Calculated properties

Q: What does harmonic transition-state theory on RPBE//rev-vdW-DF2 give for the elementary step AlCl3I* + * → AlCl2I* + Cl* on θ-CuAl2(001) with Al termination?
A: The log10(kf/s⁻¹) at 200 °C is 10.9, the log10(kf/s⁻¹) at 300 °C is 11.2, the log10(kf/s⁻¹) at 400 °C is 11.5 and the log10 of the reverse rate constant in s⁻¹ at 300 °C, per site at unit coverages is 7.8.

Q: What does r²SCAN+rVV10//rev-vdW-DF2 give for RhO(CH2CHCH2)(ads) on Rh(211) (remark: the same calculation in rev-vdW-DF2 missed its lab check; the slab's lower magnetic state isn't used)?
A: The formation energy ΔEf with respect to solid rhodium and gaseous CH4, H2O and H2 is 2.00 eV.

Task: estimate the PBE0-D3(BJ)//ωB97X-D3(BJ) result for the gas-phase dissociative electron attachment e⁻ + Si(allyl)F3 → SiF3 + allyl⁻ (remark: not checked against measurements).
Answer: thermodynamic threshold (T = 0 K) 3.02 eV

Task: estimate the PBEsol result for ZrO2:(Ga,Nb) in the polar Pca2₁ phase, on 3.12% and 3.12% of cation sites respectively (0 GPa, one Zr30GaNbO64 quasirandom supercell, lowest of the unconstrained ferroelectric switching paths found, 32 formula units) (remark: not checked against measurements).
Answer: activation barrier for ferroelectric switching 22.0 meV per formula unit

Q: What does transition-state theory on rev-vdW-DF2//r²SCAN+rVV10 (no better than guessing on published processes) give for the initial uptake of bis(acetylacetonato)dicarbonylruthenium after the inhibitor aniline (100 Pa; a layer with a one-molecule gap in each cell wherever it stays) on clean Ru(0001) vs. amorphous SiO2 with 4.1 OH/nm² (p_precursor = 10 Pa) (remark: this method missed its lab check on sticking probabilities; first steps on ideal surfaces, not a film's selectivity; one patch of a glass that a learned potential made; the limits are for a further step that takes 1 s or no time; the slab has a lower form; this approach missed its lab check on selectivity; uptake on Ru(0001) may be too high; uptake on SiO2 is rough)?
A: The lower bound on the base-10 logarithm of the uptake rate on Ru(0001) relative to SiO2 at 150 °C is 6.8 and the upper limit of log10 of the uptake rate on Ru(0001) over that on SiO2 at 150 °C is 12.8.

Q: What does r2SCAN give for the Σ57 (227)[1-10] symmetric tilt grain boundary in bcc Mo?
A: The radius of the largest interstitial hole, to the nearest nucleus is 2.24 Å.

Task: estimate the r²SCAN+rVV10//rev-vdW-DF2 result for the reaction CH3C(O)CHCCHCH* + O* → CH3C(O)CHCCHC* + OH* on Ir(111) (remark: the same calculation in rev-vdW-DF2 missed its lab check).
Answer: activation barrier with respect to the separately adsorbed reactants 1.37 eV

Q: What does LDA give for boron-doped wurtzite AlN (16.7% of cation sites) with dopants filling consecutive basal planes in turn (Al40B8N48 cell at zero stress, uniform ferroelectric switching through the h-BN-like structure) (remark: not checked against measurements)?
A: The activation barrier for ferroelectric switching is 336.9 meV per formula unit and the ΔE between final and initial polarization states, E_final − E_initial, with dopants kept on their original sites is -0.1 meV per formula unit.

Task: estimate the ωB97M-V/C-PCM//B3LYP-D4 result for the aqueous-phase hydrolysis of the Si-O linkage by H3O⁺ in the Si(CH3)2(OH)-OSi(OH)3 cluster representing a low-κ organosilicate dielectric (with 3 extra explicit water molecules and 1 M etchant, via an associative route) (remark: this method missed its lab check; probably too high, as the hydronium must stay beside the bond).
Answer: Gibbs free energy barrier at 25 °C (largest rise from the reactants or any preceding minimum) 93.4 kJ mol⁻¹ and log10 of the Eyring rate constant per bond (s⁻¹) at 25 °C and 1 M etchant -3.6

Q: What does r²SCAN + T-matrix and Boltzmann transport give for interstitial Li in monoclinic HfO2 in P21/c (charge +1, no free-carrier scattering, averaged over directions) (remark: this method missed its lab check on dopants that give free carriers; the defect's scattering is probably a little low; the host's anharmonic force constants fit less well than usual)?
A: The defect concentration for a 10% reduction in lattice thermal conductivity at 300 K is 1.2e+20 cm⁻³.

Q: What does rev-vdW-DF2 give for an adlayer of NH2 on Si-terminated CoSi2(111) (1.12 nm² cell) (remark: not checked against measurements; the surface itself rearranges)?
A: The average formation energy per adsorbate at a coverage of 9.9 nm⁻², relative to gas-phase NH3 and H2 is -0.60 eV, the average formation energy per adsorbate at a coverage of 11.7 nm⁻², relative to gas-phase NH3 and H2 is -0.54 eV, the average formation energy per adsorbate at a coverage of 12.6 nm⁻², relative to gas-phase NH3 and H2 is -0.44 eV and the average formation energy per adsorbate at a coverage of 16.1 nm⁻², relative to gas-phase NH3 and H2 is 0.00 eV.

Task: estimate the PBE0-D3(BJ) result for gaseous Zr(OH)2 (remark: a ground state's spin is unsure).
Answer: S–T gap (positive when the singlet is lower) -7.1 kJ mol⁻¹

Q: What does PBEsol ΔSCF on r²SCAN+rVV10 geometries give for a surface Si atom (bonded to H and 3 Ge; level with the surface's top heavy atom) of Si0.5Ge0.5(100)-(2×1), with one H on each dimer atom (remark: one random arrangement of the alloy)?
A: The Si 2p3/2 CEBE (vs. vacuum, calibrated to one measured line) is 104.25 eV and the silicon 2p3/2 core-electron binding energy shift (ΔCEBE) from the same level in the substrate is 0.17 eV.

Task: estimate the ωB97M-V//ωB97X-D3(BJ) result for the gas-phase dissociative ionization e⁻ + Mo(CO)2(PMe3) → Mo(CO)2⁺ + PMe3 + 2 e⁻ (remark: not checked against measurements; far from the other functionals).
Answer: thermodynamic threshold (T = 0 K) 8.91 eV

Q: What does ωB97M-V//ωB97X-D3(BJ) give for gaseous WSCl3⁻ (triplet, anion of: trichlorosulfidotungsten) (remark: the singlet is spin-contaminated, so the true gap is probably about twice this)?
A: The relative electronic energy of the singlet (triplet = 0) is 0.28 eV.

Task: estimate the ωB97M-V//ωB97X-D3(BJ) result for gaseous ReO2Cl2⁻ (anion of: dichlorodioxorhenium).
Answer: lowest-energy spin multiplicity 1